We ran DFT-r2SCAN on the Sr-Mg-Pd compound SrMgPd in P4/nmm and found that its solar absorption efficiency of a flat surface is 32 %, its plasmonic quality factor −ε_1/ε_2 at 800 nm is 1.09, its R(800 nm) is 76 %, its luminous transmittance in daylight (10 nm film) is 46 %, its reflectance difference between polarizations at 800 nm is 2 points and its ratio of the two largest principal plasma energies (smaller/larger) is 1.

We ran DFT-r2SCAN on calcium titanium oxide (CaTiO3) in R-3 (spin-paired calculation) and found that its density is 3.73 g/cc and its cohesive energy E_c is 6.46 eV atom⁻¹. When CaTiO3 (perovskite, Pnma) is measured, the density is 4 g/cm³ (specific gravity).